Calculated properties

Calculations on α-Fe with PBEsol yield a net magnetization of 2.2 Bohr magnetons per atom. Measurements on it find a saturation moment per atom of 2.2 μB (bulk).

With optB86b-vdW, we obtain for monoclinic AlVSe4 in P2/m, monoclinic a net magnetization of 0.0 Bohr magnetons per atom.

With LDA, we obtain for the (11-20) surface plane of rhombohedral NiPd in R-3m, rhombohedral (3.9 Å film) a net magnetization of 0.6 Bohr magnetons per atom.

Calculations on the (110) surface plane of orthorhombic FeCoPd2 in Pmmm, orthorhombic (6.6 Å film) with r2SCAN yield a net magnetization of 1.5 Bohr magnetons per atom.

With PBEsol+U, we obtain for the (100) surface plane of orthorhombic TiRuO4 in Cmmm, orthorhombic (6.5 Å film) a net magnetization of 0.1 Bohr magnetons per atom.

With PBE, we obtain for the (100) surface of MgCoO2 in Pmn21 (4.9 Å film) (remark: not the ground state) a net magnetization of 0.8 Bohr magnetons per atom.

With PBEsol, we obtain for the (001) surface plane of β-Co (5.2 Å film) a net magnetization of 1.8 Bohr magnetons per atom.

With PBE, we obtain for a slab cut parallel to the (311) plane of Pd (about 10 Å thick, with Fe for the outermost Pd) a net magnetization of 1.0 Bohr magnetons per atom.

With LDA, we obtain for orthorhombic FeCoNi2 in Pmmm, orthorhombic a net magnetization of 1.3 Bohr magnetons per atom.

With PW91, we obtain for trigonal MnNbAs2 in P-3m1, trigonal a net magnetization of 0.5 Bohr magnetons per atom.

With rVV10, we obtain for a slab cut parallel to the (110) plane of Co2Pd (about 7 Å thick ({100} on the underlying cubic axes)) a net magnetization of 1.3 Bohr magnetons per atom.

With PBE, we obtain for the (100) surface plane of tetragonal Ni2Cu in I4/mmm, tetragonal (3.7 Å film) a net magnetization of 0.4 Bohr magnetons per atom.

Calculations on the (100) surface plane of tetragonal MnGaGe in P4/nmm, tetragonal (3.9 Å film) with r2SCAN yield a net magnetization of 1.3 Bohr magnetons per atom.

Calculations on a slab cut parallel to the (111) plane of Au (about 12 Å thick, with Ni for the outermost Au) with BLYP yield a net magnetization of 0.2 Bohr magnetons per atom.

Calculations on the (101) surface plane of tetragonal KNi2S2 in I4/mmm, tetragonal (11.0 Å film) with PBE yield a net magnetization of 0.2 Bohr magnetons per atom.

With r2SCAN, we obtain for a (110) film of RuNiAl2 (about 10 Å thick, with Co for the outermost Al) a net magnetization of 0.6 Bohr magnetons per atom.